transition-state theory on RPBE//r²SCAN+rVV10 run on clean Si(111)-2×2 with adatoms, reaction NH3(g) → NH2* + H* (dissociative adsorption; NH2 goes to the Si adatom and H to the Si rest atom) at an adatom and the nearest rest atom (bare Si and bare Si), 1.54 nm² supercell (remark: r2SCAN+rVV10 missed its lab check on barriers; a spin crossing wasn't calculated) finished: log10 of the rate of crossing the barrier in s⁻¹ (from the gas at 1 Torr, per free site, 400 °C) = 1.0, log10 of the rate of crossing the barrier in s⁻¹ (from the gas at 1 Torr, per free site, 600 °C) = 1.3, log10 of the rate of crossing the barrier in s⁻¹ (from the gas at 1 Torr, per free site, 800 °C) = 1.5, log10 of the rate of crossing the barrier in s⁻¹ (from the gas at 1 Torr, per free site, 1000 °C) = 1.7